First-principles data

c-silicon, Au_Si-F_i associate, charge +1, spin 1/2, about Cs symmetry, nucleus: Si with 4 Si at 2.35 to 2.36 Å, 3.69 Å from the atom with the most spin, mean of 2 alike; DD-PBE0 on HSE06 geometries; site spin magnetisation (Voronoi-cell integration) 0.022 electrons